Calculated properties

formula  space group  theory  remark  calculated band gap [eV]
orthorhombic Ca<sub>2</sub>PtO<sub>4</sub>  #74  HSE06  -  2.72
orthorhombic Fr<sub>3</sub>TiF<sub>6</sub>  #71  HSE06  -  2.62
Ca2Fe2Ni15  R-3m  r²SCAN  -  0.00
triclinic C<sub>18</sub>H<sub>17</sub>N<sub>3</sub>  #2  HSE06  -  2.31
orthorhombic TbNiGa<sub>4</sub>  #63  r²SCAN  4f levels left out  0.00
TaOF3  P42/mnm  HSE06  -  5.67
orthorhombic CrGeOS  #38  HSE06  -  0.00
monoclinic BaCdP<sub>4</sub>O<sub>12</sub>  #14  HSE06  -  6.61
trigonal LiYCdCl<sub>6</sub>  #163  HSE06  -  5.67
monoclinic Pd<sub>6</sub>AgAu<sub>2</sub>  #12  r²SCAN  -  0.00
tetragonal LuOs<sub>2</sub>Si<sub>2</sub>  #139  r²SCAN  -  0.00
monoclinic Ca<sub>2</sub>PtPuO<sub>6</sub>  #12  HSE06  -  1.59
BeAsBr  Cmcm  HSE06  -  2.14
tetragonal GdOBr  #129  HSE06  -  5.56
monoclinic Fr<sub>5</sub>PaO<sub>5</sub>  #12  HSE06  -  2.29
orthorhombic VMn<sub>3</sub>Rh<sub>4</sub>  #47  r²SCAN  -  0.00